{"compound": "ordered Ga0.6Al0.4P0.2Sb0.8", "space_group": "R3m", "system": "-3.6% [11-20] uniaxial strain, lateral dimensions fixed", "method": "r2SCAN meta-GGA", "DOS within ~0.2 eV of E_F [states/eV per atom]": 0.017, "energy relative to the unstrained structure [meV per atom]": 12.62, "uniaxial stress (tension positive) [GPa]": -4.206}
{"compound": "ordered Hf1.5Zr1.5TaN", "space_group": "Fmmm", "system": "at the lattice parameters of Zr3Ti3Ta2N2", "method": "vdW-DF3-opt2", "DOS within ~0.2 eV of E_F [states/eV per atom]": 0.638}
{"compound": "MgCePt2P2", "space_group": "P-3m1", "method": "N12", "remark": "doubtful: it relaxed to a cell whose proportions differ from the given one's by over 8%", "DOS within ~0.2 eV of E_F [states/eV per atom]": 2.566}
{"compound": "PbHg2Te3", "space_group": "P-3m1", "system": "3 GPa", "method": "revTPSS", "DOS within ~0.2 eV of E_F [states/eV per atom]": 0.311}
{"compound": "AuAgPdSn", "space_group": "Ama2", "method": "GGA-PBEsol", "DOS within ~0.2 eV of E_F [states/eV per atom]": 0.384}
{"compound": "MnNi5", "space_group": "P-62m", "system": "under biaxial strain of -2.25% in the (0001) plane, other dimensions fixed", "method": "mBEEF", "DOS within ~0.2 eV of E_F [states/eV per atom]": 0.747, "spin polarization near the Fermi level [%]": -60.72, "maximum site-projected spin moment [μB]": 3.496}
{"compound": "Lu4Pd5In", "space_group": "P4/mmm", "method": "r2SCAN meta-GGA", "DOS within ~0.2 eV of E_F [states/eV per atom]": 0.541, "Hill-averaged shear modulus G_H [GPa]": 43.14, "Young's modulus (Voigt–Reuss–Hill average) [GPa]": 114.7, "C11 [GPa]": 167.3, "C12 [GPa]": 83.34, "C13 [GPa]": 81.97}
{"compound": "NbW7", "space_group": "P4/mmm", "system": "uniaxial strain ε = +3.6% along [110]", "method": "r2SCAN-L", "DOS within ~0.2 eV of E_F [states/eV per atom]": 0.376}
{"compound": "TaPtNi2", "space_group": "P4/mmm", "method": "HSE06 hybrid DFT", "DOS within ~0.2 eV of E_F [states/eV per atom]": 0.681, "average electron speed at the Fermi level [10⁵ m/s]": 3.312}
{"compound": "Mo4WAl", "space_group": "C2/m", "system": "+2% biaxial strain in the (001) plane", "method": "TASK", "DOS within ~0.2 eV of E_F [states/eV per atom]": 0.519}
{"compound": "PtS", "space_group": "Fm-3m", "method": "rSCAN", "DOS within ~0.2 eV of E_F [states/eV per atom]": 0.458, "average electron speed at the Fermi level [10⁵ m/s]": 11.08}
{"compound": "CaPt2As", "space_group": "I-42d", "method": "HSE06 hybrid DFT", "DOS within ~0.2 eV of E_F [states/eV per atom]": 0.203}
{"compound": "Hf2InC MAX phase", "method": "GGA-PBEsol", "DOS within ~0.2 eV of E_F [states/eV per atom]": 0.251}
{"compound": "B2 TiCo", "space_group": "Pm-3m", "method": "HSE03", "remark": "doubtful", "DOS within ~0.2 eV of E_F [states/eV per atom]": 0.357, "spin polarization near the Fermi level [%]": 57.57, "maximum site-projected spin moment [μB]": 1.694}
{"compound": "Hf3Ga2", "space_group": "P4/mbm", "system": "(001) plane strained biaxially by +1%", "method": "HSE06 hybrid DFT", "DOS within ~0.2 eV of E_F [states/eV per atom]": 0.812, "energy relative to the unstrained structure [meV per atom]": 1.071, "mean in-plane stress (negative in compression) [GPa]": 0.126}
{"compound": "TaAg3", "space_group": "P-6m2", "method": "r2SCAN meta-GGA", "DOS within ~0.2 eV of E_F [states/eV per atom]": 0.449, "average electron speed at the Fermi level [10⁵ m/s]": 6.490, "Hill-averaged shear modulus G_H [GPa]": 38.24, "Young's modulus (Voigt–Reuss–Hill average) [GPa]": 104.3, "C11 [GPa]": 201.5, "C12 [GPa]": 129.7}
{"compound": "CrB-type ScSi", "system": "(100) plane strained biaxially by +1%", "method": "rSCAN", "DOS within ~0.2 eV of E_F [states/eV per atom]": 0.495, "average electron speed at the Fermi level [10⁵ m/s]": 4.585}
{"compound": "HfNb2P", "space_group": "Cmcm", "method": "GGA-PBEsol", "DOS within ~0.2 eV of E_F [states/eV per atom]": 0.455}
{"compound": "ScPdSn2", "space_group": "P4/nmm", "system": "at the lattice parameters of GdPdSn2", "method": "LDA (VWN)", "DOS within ~0.2 eV of E_F [states/eV per atom]": 0.599}
{"compound": "Bi2AsTe", "space_group": "R-3m", "method": "TM", "remark": "doubtful", "DOS within ~0.2 eV of E_F [states/eV per atom]": 0.542, "average electron speed at the Fermi level [10⁵ m/s]": 9.413}
{"compound": "HfVW2N2", "space_group": "Amm2", "method": "GGA-PBEsol", "DOS within ~0.2 eV of E_F [states/eV per atom]": 0.564}
{"compound": "Mo2CrTiN4", "space_group": "P-3m1", "method": "HSE06 hybrid DFT", "DOS within ~0.2 eV of E_F [states/eV per atom]": 0.363, "Hill-averaged shear modulus G_H [GPa]": 229.8, "Young's modulus (Voigt–Reuss–Hill average) [GPa]": 561.0, "C11 [GPa]": 609.9, "C12 [GPa]": 194.3, "C13 [GPa]": 156.1}
{"compound": "PtAu2AgIn2", "space_group": "R3m", "system": "4.5 GPa", "method": "GGA-PBEsol", "DOS within ~0.2 eV of E_F [states/eV per atom]": 0.379}
{"compound": "Co3Si", "space_group": "P6_3/mmc", "system": "uniaxial strain ε = +3% along [0001]", "method": "BEEF-vdW", "DOS within ~0.2 eV of E_F [states/eV per atom]": 1.193, "energy relative to the unstrained structure [meV per atom]": 11.05, "uniaxial stress (tension positive) [GPa]": 11.20}
{"compound": "Zr3Pt2Si4", "space_group": "C2/m", "system": "(010) plane strained biaxially by +0.75%", "method": "TASK", "DOS within ~0.2 eV of E_F [states/eV per atom]": 0.253}
{"compound": "Fe2Co", "space_group": "P-3m1", "system": "(0001) plane strained biaxially by -1.2%", "method": "HSE12s", "DOS within ~0.2 eV of E_F [states/eV per atom]": 0.370, "spin polarization near the Fermi level [%]": -49.07, "maximum site-projected spin moment [μB]": 3.173}
{"compound": "ordered Ta0.75Nb0.25Ru", "space_group": "I4/mmm", "method": "r2SCAN meta-GGA", "DOS within ~0.2 eV of E_F [states/eV per atom]": 0.767}
{"compound": "PbGe3C2", "space_group": "P3m1", "system": "-0.75% biaxial strain in the (11-20) plane", "method": "DFT-LDA", "DOS within ~0.2 eV of E_F [states/eV per atom]": 0.121}
{"compound": "Al4N2PSb", "space_group": "R3m", "method": "vdW-DF-C09", "DOS within ~0.2 eV of E_F [states/eV per atom]": 0.186}
{"compound": "Sn2GePb", "space_group": "P-6m2", "system": "(10-10) plane strained biaxially by +1.6%", "method": "r2SCAN meta-GGA", "DOS within ~0.2 eV of E_F [states/eV per atom]": 0.152, "energy relative to the unstrained structure [meV per atom]": 3.779, "mean in-plane stress (negative in compression) [GPa]": 1.212}
{"compound": "TaPdNi2", "space_group": "P4/mmm", "system": "at the lattice parameters of TaFeNi2", "method": "r2SCAN meta-GGA", "DOS within ~0.2 eV of E_F [states/eV per atom]": 1.196, "average electron speed at the Fermi level [10⁵ m/s]": 2.194, "spin polarization near the Fermi level [%]": 38.93, "maximum site-projected spin moment [μB]": 0.225}
{"compound": "HfZnGa", "space_group": "P6_3/mmc", "system": "at the lattice parameters of TiZnGa", "method": "r2SCAN meta-GGA", "DOS within ~0.2 eV of E_F [states/eV per atom]": 0.263}